Computed values

Q: What does HSE06 hybrid DFT give for Pb_Bi in MgBi2O4 (space group C2/m) (remark: further charges may be stable)?
A: The transition level (+/−) above Ev is 0.97 eV and the transition level (+/−) below Ec is 2.26 eV.

Task: estimate the HSE06 hybrid DFT result for F on O's site next to Mg on Sc's site in cubic Sc2O3 (space group Ia-3).
Answer: donor level (+/0) above Ev 0.45 eV and donor level (+/0) below Ec 5.25 eV

Q: What does HSE06 hybrid DFT give for Mg on La's site in TlLaGeSe4 (space group Pbca)?
A: The transition level (+/−) above Ev is 0.37 eV and the transition level (+/−) below Ec is 1.62 eV.

Q: What does r²SCAN with HSE06 band edges give for Si_Ga in monoclinic digallium trisulfide (space group Cc) (Wyck. 4a, frac. coords. 0.16 0.4 0.49) (remark: further charges may be stable)?
A: The transition level (+/−) above Ev is 2.33 eV and the transition level (+/−) below Ec is 0.61 eV.

Q: What does HSE06 hybrid DFT give for In_Cd in wurtz-stannite CdCu2SiSe4?
A: The donor level (+/0) above Ev is 1.39 eV, the donor level (+/0) below Ec is 0.18 eV, the acceptor level (0/−) above Ev is 1.44 eV and the acceptor level (0/−) below Ec is 0.13 eV.

Task: estimate the DD-RSH-CAM result for Mg_Al in AlLa3O6 (space group Cmc21).
Answer: donor level (+/0) above Ev 1.30 eV, donor level (+/0) below Ec 5.86 eV, acceptor level (0/−) above Ev 2.05 eV and acceptor level (0/−) below Ec 5.10 eV

Q: What does DD-RSH-CAM give for Ga_Y in YGG (space group Ia-3d)?
A: The double donor level (2+/+) above Ev is 1.51 eV, the double donor level (2+/+) below Ec is 5.29 eV, the donor level (+/0) above Ev is 1.92 eV, the donor level (+/0) below Ec is 4.88 eV, the transition level (0/2−) above Ev is 5.74 eV and the transition level (0/2−) below Ec is 1.06 eV.

Q: What does r²SCAN with HSE06 band edges give for Fe on Sc's site in BiScO3 (space group R3c) (remark: further charges may be stable)?
A: The transition level (2+/0) above Ev is 1.11 eV, the transition level (2+/0) below Ec is 3.18 eV, the acceptor level (0/−) above Ev is 3.05 eV, the acceptor level (0/−) below Ec is 1.24 eV, the transition level (−/3−) above Ev is 3.81 eV and the transition level (−/3−) below Ec is 0.48 eV.

Q: What does DD-RSH-CAM give for V_S in ordered Mg0.5Hg0.25Zn0.25S (space group I-42m) (remark: further charges may be stable)?
A: The transition level (2+/0) above Ev is 1.94 eV and the transition level (2+/0) below Ec is 1.58 eV.

Q: What does r²SCAN+rVV10 with HSE06 band edges give for Te_i in Te2O3F2 (space group P-1) (remark: further charges may be stable)?
A: The acceptor level (0/−) above Ev is 3.34 eV, the acceptor level (0/−) below Ec is 1.32 eV, the double acceptor level (−/2−) above Ev is 3.68 eV, the double acceptor level (−/2−) below Ec is 0.98 eV, the transition level (2−/4−) above Ev is 3.74 eV and the transition level (2−/4−) below Ec is 0.91 eV.

Q: What does r²SCAN with HSE06 band edges give for In_Bi in InBi2AgS5 (space group Cmc21) (Wyck. 4a, frac. coords. 0 0.35 0.28) (remark: further charges may be stable)?
A: The acceptor level (0/−) above Ev is 1.04 eV, the acceptor level (0/−) below Ec is 0.82 eV, the double acceptor level (−/2−) above Ev is 1.13 eV and the double acceptor level (−/2−) below Ec is 0.73 eV.

Task: estimate the r²SCAN+rVV10 with HSE06 band edges result for N_Se in AuRbSe (space group Cmcm).
Answer: acceptor level (0/−) above Ev 1.69 eV and acceptor level (0/−) below Ec 0.96 eV